{"compound": "AgI", "space_group": "F4̄3m, No. 216", "system": "Co substitutional on Ag (Co_Ag), 1 in 16", "method": "DFT-r2SCAN", "remark": "doubtful: the moment doesn't fit the electron count, so bands are partly filled on this k-mesh", "total magnetization of the cell [Bohr magnetons]": 2.25, "maximum atom-resolved spin moment [Bohr magnetons]": 2.064}
{"compound": "ZrHfBa₂O₆", "space_group": "P4/mmm, No. 123", "system": "F substitutional on O (F_O) (next to 2 Zr), 1 in 18", "method": "DFT-PBE", "remark": "doubtful", "total magnetization of the cell [Bohr magnetons]": 0.221, "maximum atom-resolved spin moment [Bohr magnetons]": 0.043}
{"compound": "GaP", "system": "neutral Ga monovacancy (V_Ga), 32-atom cell", "method": "DFT-PBEsol", "remark": "doubtful: the moment doesn't fit the electron count, so bands are partly filled on this k-mesh", "total magnetization of the cell [Bohr magnetons]": 1.739, "maximum atom-resolved spin moment [Bohr magnetons]": 0.146}
{"compound": "GaIn₂P₃", "space_group": "P3m1, No. 156", "system": "Pb substitutional on Ga (Pb_Ga) (site 1 of 2), 1 in 6", "method": "DFT-HSE06", "remark": "doubtful", "total magnetization of the cell [Bohr magnetons]": 0.500, "maximum atom-resolved spin moment [Bohr magnetons]": 0.059}
{"compound": "Pt₂Ti₂GeSi", "space_group": "P4̄m2, No. 115", "system": "As substitutional on Ge (As_Ge), 1 in 4", "method": "optB88-vdW", "remark": "doubtful: the moment doesn't fit the electron count, so bands are partly filled on this k-mesh", "total magnetization of the cell [Bohr magnetons]": 0.682, "maximum atom-resolved spin moment [Bohr magnetons]": 0.096}
{"compound": "PaNa₃F₈", "space_group": "I4/mmm, No. 139", "system": "O substitutional on F (O_F), 12.5% O", "method": "DFT-PBEsol", "total magnetization of the cell [Bohr magnetons]": 1, "maximum atom-resolved spin moment [Bohr magnetons]": 0.759}
{"compound": "Sn₃Ge₃N₈", "space_group": "P6̄, No. 174", "system": "C substitutional on N (C_N) (next to 3 Sn), 1 in 16", "method": "DFT-PBE", "total magnetization of the cell [Bohr magnetons]": 1, "maximum atom-resolved spin moment [Bohr magnetons]": 0.351}
{"compound": "alpha-cristobalite SiO₂", "space_group": "P4₁2₁2, No. 92", "system": "B substitutional on Si (B_Si), 1 in 8", "method": "DFT-PBEsol", "total magnetization of the cell [Bohr magnetons]": 1, "maximum atom-resolved spin moment [Bohr magnetons]": 0.191}
{"compound": "ZrHfO₄", "space_group": "C2/m, No. 12", "system": "neutral Hf monovacancy (V_Hf), 36-atom cell", "method": "LAK", "total magnetization of the cell [Bohr magnetons]": 4, "maximum atom-resolved spin moment [Bohr magnetons]": 0.715}
{"compound": "Ba2Hf7O16", "space_group": "R-3", "system": "neutral Hf vacancy (6-fold site), 25-atom cell", "method": "DFT-PBEsol", "total magnetization of the cell [Bohr magnetons]": 4, "maximum atom-resolved spin moment [Bohr magnetons]": 0.441}
{"compound": "SiC", "space_group": "P3m1, No. 156", "system": "P substitutional on C (P_C) (site 1 of 5), 1 in 20", "method": "DFT-HSE06", "remark": "doubtful", "total magnetization of the cell [Bohr magnetons]": 0.500, "maximum atom-resolved spin moment [Bohr magnetons]": 0.007}
{"compound": "B₂PN", "space_group": "P4̄m2, No. 115", "system": "Se substitutional on P (Se_P), 1 in 8", "method": "DFT-r2SCAN", "remark": "doubtful", "total magnetization of the cell [Bohr magnetons]": 0.182, "maximum atom-resolved spin moment [Bohr magnetons]": 0.004}